Simulation summary

At the PET-MAD-S 1.6 (machine-learned potential) level, Ga1 Rh2 Ta1 (P4/mmm) shows a minimum optical phonon frequency ω_min at the Γ point (imaginary modes negative) of 105.4 1/cm.